Calculated properties

Crystal; Symmetry; Case; Functional; Result
orthorhombic ordered Sn0.75Si0.25O2; C222; -; SG4; lowest zone-center optical phonon frequency (negative if imaginary) 83.45 cm-1
monoclinic Ta7W; C2/m; under +4.5% shear between [010] and [001]; DFT-r2SCAN; theoretical Eg 0.00 eV